Simulation summary

Compound  Case  Functional  Remark  Result
α-cristobalite SiO2(101) with 4.9 F per nm²  C atom (bonded to 3 H and C; C-C 1.53 Å; one of 3 alike) of intact adsorbed Hf(NEtMe)4, coverage 0.61 per nm²  r²SCAN+rVV10  -  length of the C–H bond 1.09 angstrom; z coordinate relative to the highest non-hydrogen atom of the slab without adsorbate 4.3 angstrom
bare (0001)-oriented titanium surface  C atom (in C5HF4O2; bonded to H and 2 C, and to 2 Ti of the surface) of reacted hexafluoroacetylacetone (enol) (split into C5HF4O2 (on Ti), 2 × F (on Ti) and H (on Ti)), surface concentration Γ = 0.84 nm⁻²  r²SCAN+rVV10  other products may be lower  length of the C–H bond 1.09 angstrom; C–C bond length 1.48 angstrom; length of the shortest bond from carbon to surface titanium 2.46 angstrom; maximum bond length r_max(C–Ti_surf) 2.60 angstrom; z coordinate relative to the highest non-hydrogen atom of the slab without adsorbate 2.2 angstrom
hydroxylated (0001)-oriented α-Al₂O₃ slab with 5.1 singly coordinated and 5.1 bridging OH groups per nm²  C atom (bonded to 3 H and C) of intact adsorbed EtOH, surface concentration Γ = 0.73 nm⁻²  r²SCAN+rVV10  a bond of the surface opens  length of the C–H bond 1.09 angstrom; C–C bond length 1.51 angstrom; z coordinate relative to the highest non-hydrogen atom of the slab without adsorbate 1.1 angstrom
pristine anatase TiO₂(101)  C atom (bonded to 2 H, C and S) of intact adsorbed EtSH, surface concentration Γ = 0.86 nm⁻²  r²SCAN+rVV10  -  length of the C–H bond 1.09 angstrom; C–C bond length 1.52 angstrom; length of the C–S bond 1.83 angstrom; z coordinate relative to the highest non-hydrogen atom of the slab without adsorbate 2.4 angstrom
bare (111)-oriented platinum surface  C atom (in C9H15Pt; bonded to 3 H and Pt; 5.8 Å above the adsorbate-free surface's top heavy atom; one of 2 alike) of the adsorbed product of the step Pt(MeCp)Me3 → C9H15Pt* + H* (Pt(MeCp)Me3 dissociates at a C-H bond of the ring's methyl), surface concentration Γ = 0.94 nm⁻²  r²SCAN+rVV10  the program warned about the relaxation's electronic state; the product may have lower forms  length of the C–H bond 1.09 angstrom; length of the C–Pt bond 2.05 angstrom
hydroxylated SnO₂(110) surface of rutile carrying 4.7 terminal plus 4.7 bridging OH per nm²  C atom (in CHO2; bonded to H and 2 O) of the adsorbed product of the step OH* + HCOOH → O2CH* + H2O, surface concentration Γ = 0.78 nm⁻²  r²SCAN+rVV10  the product may have lower forms  length of the C–H bond 1.10 angstrom; C-O bond length (min) 1.23 angstrom; length of the longest carbon–oxygen bond 1.29 angstrom; z coordinate relative to the highest non-hydrogen atom of the slab without adsorbate 1.1 angstrom
bare NiAl(110)  C atom (in a molecule with no bond to the surface; bonded to H, 2 C and Pt; one of 4 alike) of intact adsorbed Pt(MeCp)Me3, coverage 1.08 per nm²  r²SCAN+rVV10  -  length of the C–H bond 1.08 angstrom; length of the shortest carbon–carbon bond 1.42 angstrom; longest C–C bond 1.44 angstrom; length of the C–Pt bond 2.35 angstrom; z coordinate relative to the highest non-hydrogen atom of the slab without adsorbate 3.3 angstrom
bare (111)-oriented iridium surface  C atom (in C7H9; bonded to 2 H and 2 C) of the adsorbed product of the step Ru(EtCp)2 → Ru(EtCp)* + EtCp*, surface concentration Γ = 0.98 nm⁻²  r²SCAN+rVV10  the product may have lower forms  length of the C–H bond 1.10 angstrom; length of the shortest carbon–carbon bond 1.51 angstrom; longest C–C bond 1.52 angstrom; z coordinate relative to the highest non-hydrogen atom of the slab without adsorbate 3.0 angstrom